Calculated properties

r2SCAN+rVV10 gives a surface Mo atom (bonded to 10 Mo, and to 2 C and Ru of the adsorbate; 0.1 Å above the adsorbate-free surface's top heavy atom) beside intact adsorbed Ru(EtCp)2 on bare Mo(110) surface (at a coverage of 0.89/nm²) (remark: partly dissociated, with a bond stretched by over 18%) a d_min(Mo–Mo) of 2.69 Å, a Mo-Mo bond length (max) of 3.18 Å, a shortest surface–adsorbate Mo–C distance of 2.23 Å, a distance from Mo to its farthest bonded C neighbour in the adsorbate of 2.52 Å and an interatomic distance of the Mo-Ru bond (substrate to adsorbate) of 2.53 Å.